compound & space group & case & theory & remark & result \\
\hline
molybdenum & Im$\bar{3}$m & substitutional vanadium dopant & RPBE & the same calculation in PBEsol missed its lab check & triply degenerate eigenvalue of the elastic dipole tensor (> 0 for dilatation of the crystal) -3.6 eV \\
gaseous GaH & - & name: gallium monohydride & ωB97X-D3(BJ) & - & zero-point vibrational energy 0.101 eV; harmonic vibrational wavenumber 1636 cm^-1 \\
the reaction CH3C(CH)N* → CH2C(CH)N* + H* on Si-terminated CoSi2(111) & - & - & r²SCAN+rVV10//rev-vdW-DF2 & not checked against measurements & reaction energy with each species adsorbed separately 0.30 eV \\
Ru in place of one Rh atom 1.8 Å below the Rh(100) surface & - & - & RPBE on rescaled rev-vdW-DF2 geometries & the same calculation in rev-vdW-DF2 missed its lab check on pure metals & ΔE$_{sub}$ (Ru from Ru(s), Rh to Rh(s)) -0.06 eV; energy of segregation from the corresponding site 3.7 Å deep to this site (negative if favorable) -0.13 eV \\
gaseous Ru(OH)2 & - & name: dihydroxoruthenium & CCSD(T)//ωB97X-D3(BJ) & not checked against measurements & vertical ionization energy 9.18 eV; vertical electron affinity 1.47 eV; adiabatic electron affinity 1.64 eV; vertical detachment energy of the anion 1.73 eV \\
a free-standing (100) film of 8 cation layers cut from tetragonal (P42/nmc) ZrO2 & - & indexed on a 3.6 × 3.6 × 5.2 Å cell, with 1 × (3 O replaced by 2 N) on each face per 37 Å² cell & r²SCAN+rVV10 & not checked against measurements; it may have no barrier to the lower form; only metastable; the k-mesh can miss a band edge & ionization energy averaged over both surfaces 5.67 eV; electron affinity E$_{vac}$ − E$_C$ (avg. of both sides) 2.02 eV; calculated bandgap energy (counting any surface states) 3.6 eV \\
wurtzite indium mononitride & - & F$_{N}$ defect, direction-averaged, defect charge +2, carrier-phonon scattering not included & HSE06 (partly with r²SCAN force constants) + T-matrix and Boltzmann transport & the same calculation in r2SCAN missed its lab check on dopants that give free carriers; the defect's scattering is probably a little low & κ$_{lat}$(300 K) at a defect concentration of 1×10¹⁷ cm⁻³ 132 W/(m·K); lattice component of the thermal conductivity at 300 K with 1 × 10¹⁸ defects per cm³ 129 W/(m·K); lattice thermal conductivity at 300 K for a defect concentration of 1 × 10¹⁹ cm⁻³ 107 W/(m·K); κ$_L$ at 300 K with 1 × 10²⁰ defects/cm³ 57.2 W/(m·K); κ$_L$ at 300 K with 1 × 10²¹ defects/cm³ 23.8 W/(m·K) \\
beta-trisilicon tetranitride & - & Ir$_{i}$ defect, overall spin moment 2 μB when the defect charge is +1, 1 μB when it is 0 & HSE06 & other motions may carry the capture; such barriers missed their lab check, and real ones can be far lower & Marcus activation energy for electron capture by the defect in charge state +1 0.32 eV \\
amorphous In-Ga-Zn oxide (In:Ga:Zn = 1:1:2) & - & 12 non-hydroxyl O atoms (those within 4 Å of the defect) at interstitial H (charge +1; as a hydroxyl; nearest metals Zn at 2.5 Å, Zn at 2.6 Å, Zn at 2.6 Å, Zn at 2.9 Å and Zn at 3.0 Å) & r2SCAN & not checked against measurements; a learned potential made the glass; includes a lasting rearrangement of the glass; without the cell's charged background, about 0.2 eV higher per unit of positive charge & average initial-state O 1s core-level binding energy shift relative to the same atoms in the defect-free structure 0.06 eV \\
ordered Sc$_{0.125}$Al$_{0.875}$N & Cm & Ti$_{i}$ defect, ordered phase of the alloy & DD-RSH-CAM & a lower state may be missing; less sure for a partly filled d or f shell; this method missed its lab check & charge-state transition level (4+/3+) referenced to the VBM 1.54 eV; charge-state transition level (4+/3+) under the CBM 4.48 eV; charge-state transition level (3+/2+) referenced to the VBM 2.82 eV; charge-state transition level (3+/2+) under the CBM 3.20 eV; charge-state transition level (2+/1+) referenced to the VBM 4.49 eV; charge-state transition level (2+/1+) under the CBM 1.53 eV \\
hydroxylated monoclinic HfO$_2$(001) with 7.6 bridging OH/nm² & - & reaction O-H* + (O)2HfCl2* → (O)3HfCl* + HCl (later ligand exchange; following O-H* + HfCl4 → O-HfCl3* + HCl and then O-H* + O-HfCl3* → (O)2HfCl2* + HCl; the grafted Hf is bonded to three O of the surface; one surface proton has also moved), surface supercell of 1.06 nm² & r²SCAN+rVV10 & the saddle may be that of another motion & ZPE correction to the barrier -0.11 eV \\
clean Ru(0001) & - & ordered monolayer of the carboxylic acid C12H24O3 (R-COOH → RCOO* + ½ H2, R = 11-hydroxyundecyl), Γ = 4.54 molecules nm⁻², 2/cell & optB88-vdW on rev-vdW-DF2 geometries & not checked against measurements; noisy by about 0.05 eV & work function of the bare surface 5.32 eV \\